A two-dimensional (2D) nanosheet of ZrPtS₂Se₂ (uniaxial strain of +1.5% parallel to the shortest primitive vector) was studied in r²SCAN, where its lattice constant a equals 3.730 Å, its lattice constant b equals 6.082 Å, its mean distance to the nearest neighbour equals 2.472 Å, its height between the outermost atoms equals 3.166 Å, its shortest distance from S to its first shell of neighbours equals 2.421 Å and its longest distance from S to its first shell of neighbours equals 2.592 Å.
Within PBEsol, BaSnN2C2S2Cl2 in Pm (-1.6% biaxial strain in the (001) plane) is found to have a lattice constant a of 5.687 Å, a lattice constant b of 4.272 Å, a lattice constant c of 8.879 Å, a density of 3.469 g/cm³, a mean distance to the nearest neighbour of 1.895 Å and a shortest distance from Sn to its first shell of neighbours of 2.555 Å.
Within PBE, ordered PbS₀.₇₅Se₀.₂₅ in R-3m (under 1.5 GPa) is found to have a lattice constant a of 4.245 Å, a lattice constant c of 41.60 Å, a density of 7.702 g/cm³ and a mean distance to the nearest neighbour of 2.992 Å.
Within PBE+U, Co₂InAlO₅ in P6₃/mmc is found to have a lattice constant a of 3.320 Å and a lattice constant c of 22.23 Å.
Within PBEsol, WTiO₄ in Cmmm (under 4 GPa) is found to have a lattice constant a of 6.592 Å, a lattice constant b of 6.813 Å, a lattice constant c of 2.820 Å, a density of 7.753 g/cm³, a mean distance to the nearest neighbour of 1.957 Å and a shortest distance from W to its first shell of neighbours of 1.943 Å.
Within PBE, NaCrN₂ in I-42d (+0.8% (001) biaxial strain) is found to have a lattice constant a of 5.160 Å, a lattice constant c of 8.181 Å, a density of 3.141 g/cm³, a mean distance to the nearest neighbour of 1.963 Å, a shortest distance from Cr to its first shell of neighbours of 1.778 Å and a longest distance from Cr to its first shell of neighbours of 1.778 Å.
Within PBE, HfMoO5 in Pm (at 2.5 GPa) is found to have a lattice constant a of 6.476 Å, a lattice constant b of 3.750 Å, a lattice constant c of 7.621 Å, a density of 6.362 g/cm³ and a mean distance to the nearest neighbour of 1.879 Å.
SrCaCu₂Sb₂ in P-3m1 was studied in PBE, where its lattice constant a equals 4.512 Å, its lattice constant c equals 8.558 Å, its density equals 5.484 g/cm³, its mean distance to the nearest neighbour equals 2.854 Å, its shortest distance from Ca to its first shell of neighbours equals 3.267 Å and its longest distance from Ca to its first shell of neighbours equals 3.311 Å.